First-principles data

BaPbFeNbO6 (space group F-43m) / DFT-LDA (remark: doubtful: it includes the strain energy of another functional's geometry) / energy of mixing from Ba2FeNbO6 and Pb2FeNbO6 in the Fm-3m structure: -0.164 meV/atom